Computed values

When the reaction cyclo[CCHCHCHCHCHCHCH]* → CHCHCHCHCCHCHCH* on Al-terminated θ-CuAl2(001) is calculated with RPBE//rev-vdW-DF2 (remark: not checked against measurements), the reaction energy (each species adsorbed separately) is -0.19 eV.

We ran r2SCAN on Asᵢ in beta-trisilicon tetranitride (at the global minimum of its migration energy profile) (remark: not checked against measurements) and found that its relaxation volume (charge -1, Fermi level at the valence band top) is 6.2 Å³ and its relaxation volume (charge -1, Fermi level at the conduction band bottom) is 3.9 Å³.